With r2SCAN+rVV10, we obtain for B3-type AlN with cation-site occupancies of 16.7% Ca and 8.33% Ta (stress-free, one quasi-random Al36Ca8Ta4N48 cell) an effective coordination number of Al of 3.9, a mean bond length of aluminum atoms of 1.903 Å, an effective coordination number of Ta of 4.1, a mean bond length of tantalum atoms of 1.962 Å, an effective coordination number of Ca of 3.8 and a mean bond length of calcium atoms of 2.278 Å. With PBEsol on HSE06 geometries, we obtain for the point defect Si_i in diamond cubic silicon (charge -1, spin 1/2, about C2v symmetry, nucleus: Si with 4 Si at 2.35 to 2.37 Å, 2.95 Å from the atom with the most spin, mean of 4 alike) (remark: probably depends on the cell's size; sensitive to the k-mesh) a Voronoi spin population of the atom of 0.025 electrons. With r2SCAN+rVV10//rev-vdW-DF2, we obtain for the reaction Mo(CH2CHCH2)Cp(CO)2* → Mo(CH2CHCH)Cp(CO)2* + H* on Mo(110) precovered with 1.1 (Cp) per nm² (1.75 nm² cell) (remark: the same calculation in rev-vdW-DF2 missed its lab check on clean surfaces' barriers) an Ea,app (from the gas-phase reactant) of -5.10 eV and an ETS(covered) − ETS(clean), both relative to the gas phase of -0.26 eV. With rev-vdW-DF2, we obtain for SiH2SiH2 adsorbed on the (10-12) facet of NbSi2 with Si as the terminating layer (remark: this method missed its lab check; an adsorbate has partly split) a formation energy (reference species: SiH4(g), H2(g)) of -1.61 eV. Calculations on the etch step (*O)3Si(CH3) + HF(g) + H2O(g) → (*O)2SiF(CH3) + *OH + H2O(g) (HF breaking the Si-O back bond, with H2O as the proton's relay) on (101)-oriented α-cristobalite SiO2 with 4.9 single surface silanol groups per square nanometer (1.63 nm² cell) with HSE06-D3(BJ)//r2SCAN+rVV10 yield a calculated E_gap (thin slab, incl. surface states, before reaction) of 7.57 eV, an energy of the highest occupied state of the initial slab, referenced to vacuum of -8.83 eV, a slab LUMO energy vs. vacuum before the reaction step of -1.27 eV, a calculated E_LUMO − E_HOMO of the reacted thin slab (surface states counted, any gas product removed) of 7.30 eV, a vacuum-referenced energy of the slab's highest occupied state after reaction and desorption of any volatile product of -8.56 eV and a lowest unoccupied energy level of the slab relative to vacuum after the reaction step and removal of any gaseous product of -1.26 eV. With HISS, we obtain for the point defect Te_O in baddeleyite-type hafnia (on the O site with 3 Hf neighbours at a mean 2.08 Å, net spin 0 μB at charge +2 and 1 μB at charge +1) (remark: it has rearranged away from the named sites; one charge is never the lowest (negative U); such barriers missed their lab check, and real ones can be far lower) a Marcus barrier for electron capture in charge state +2 of 0.14 eV. With r²SCAN, we obtain for an O atom (bonded to 1 In, 1 Ga and 1 Zn; to 1 In, 1 Ga and 2 Zn without the defect; 2.36 Å from the defect) at an O vacancy holding two H (charge 0; as two H on metals; the missing O was bonded to 1 In, 1 Ga and 2 Zn; nearest metals Ga at 1.9 Å, Zn at 2.2 Å, In at 2.4 Å, Zn at 2.5 Å and Ga at 3.5 Å) in melt-quenched amorphous InGaZnO4 (quench rate 3 K/ps) (remark: such values missed their lab check; a learned potential made the glass) an oxygen-17 quadrupolar coupling C_Q of -2.68 MHz and an asymmetry ηQ of the quadrupole coupling tensor of 0.64. With transition-state theory on r2SCAN+rVV10, we obtain for (cyclopentadienyl)tris(dimethylamido)hafnium adsorbed on a full inhibitor layer of methanesulfonic acid (bound by MeSO3H → CH3SO3* + ½ H2; 5.7 per nm²) on pristine Ru(0001) (1.57 nm² cell, gas at 10 Pa) (remark: not checked against measurements; with estimated vibrations) a base-10 logarithm of the equilibrium fractional coverage of the intact adsorbate at 250 °C, without reactions of -8.7.